Calculated properties

PBEsol run on cubic FeTiBa2O6 in Fm-3m, No. 225, Zr_Ti defect, 1 in 4 finished: mean density of states in a window of roughly ±0.4 eV centred on EF = 0.346 states/eV per atom, spin polarisation in the vicinity of the Fermi level = -74.79 %, net spin magnetic moment per cell = 8.257 Bohr magnetons, highest spin magnetic moment among all atomic sites = 1.647 Bohr magnetons
r2SCAN run on Pd2AuCu4 in Cmcm finished: mean density of states in a window of roughly ±0.4 eV centred on EF = 0.302 states/eV per atom
PBEsol run on orthorhombic W2Ti3ZrSi4 in Amm2, No. 38 finished: mean density of states in a window of roughly ±0.4 eV centred on EF = 0.448 states/eV per atom, Voigt–Reuss–Hill shear modulus = 123.4 GPa, Hill-averaged Young's modulus = 304.1 GPa, highest zone-center phonon frequency of the computed cell = 498.8 cm-1, excess enthalpy over a mechanical mixture of P4/mbm Ti2WSi2 and P4/mbm Zr2WSi2 = 22.16 meV atom⁻¹, νH = 0.232
optB88-vdW run on TaSnSe2 in P-6m2 finished: mean density of states in a window of roughly ±0.4 eV centred on EF = 0.414 states/eV per atom
r2SCAN+SOC run on tetragonal Li2RuZr3 in P4/mmm, No. 123 finished: mean density of states in a window of roughly ±0.4 eV centred on EF = 0.944 states/eV per atom
r2SCAN run on BiRu3O6 in R3, Fe substituting for Ru (site 2 of 3), 1 in 9 (remark: doubtful: the cells may be in different spin or electronic states, so their differences needn't come from the stated change) finished: mean density of states in a window of roughly ±0.4 eV centred on EF = 0.495 states/eV per atom, net spin magnetic moment per cell = 4.319 Bohr magnetons
rev-vdW-DF2 run on tetragonal Ni8Ru in I4/mmm, No. 139 finished: mean density of states in a window of roughly ±0.4 eV centred on EF = 1.515 states/eV per atom, spin polarisation in the vicinity of the Fermi level = -29.70 %, highest spin magnetic moment among all atomic sites = 1.057 Bohr magnetons
WC run on Ti8V3CrIr4 in Pm-3m finished: mean density of states in a window of roughly ±0.4 eV centred on EF = 1.019 states/eV per atom, spin polarisation in the vicinity of the Fermi level = -30.29 %, highest spin magnetic moment among all atomic sites = 1.121 Bohr magnetons, magnetocrystalline anisotropy energy (positive for an easy axis) = 0.000 meV atom⁻¹, magnetocrystalline anisotropy energy density (positive for an easy axis) = 0.000 MJ/m³, element-resolved orbital moment for the most magnetic element = 0.007 Bohr magnetons
r2SCAN run on tetragonal Cd4Pt2Ba in P42/mnm, No. 136, Hg_Cd defect, 1 in 16 finished: mean density of states in a window of roughly ±0.4 eV centred on EF = 0.349 states/eV per atom
r2SCAN+D3(BJ)+SOC run on rhombohedral AuPd3P8 in R-3, No. 148, Au_Pd^{0} defect, 24-atom cell finished: mean density of states in a window of roughly ±0.4 eV centred on EF = 0.393 states/eV per atom
PBEsol run on tetragonal AgAuPdY in I-4m2, No. 119, Y_Ag^{0} defect, 32-atom cell finished: mean density of states in a window of roughly ±0.4 eV centred on EF = 0.455 states/eV per atom
PBEsol run on CaMg2Pd9 in P4/mmm, neutral Pd vacancy (site 1 of 4), 24-atom cell finished: mean density of states in a window of roughly ±0.4 eV centred on EF = 0.784 states/eV per atom
PBEsol run on LiBa3Nb2O9 in P-3m1, neutral Li-on-Ba antisite (site 1 of 2), 45-atom cell finished: mean density of states in a window of roughly ±0.4 eV centred on EF = 0.693 states/eV per atom
PBEsol run on Mo2CrRuN4 in P3m1, neutral Cr-on-Mo antisite (site 2 of 2), 32-atom cell finished: mean density of states in a window of roughly ±0.4 eV centred on EF = 0.643 states/eV per atom
r2SCAN+D3(BJ) run on TaMo3Se8 in Pmm2, Cl substituting for Se (site 3 of 4), 1 in 16 finished: mean density of states in a window of roughly ±0.4 eV centred on EF = 0.366 states/eV per atom
r2SCAN+D3(BJ) run on 6R-TaSe2 in R3m, No. 160 finished: mean density of states in a window of roughly ±0.4 eV centred on EF = 0.533 states/eV per atom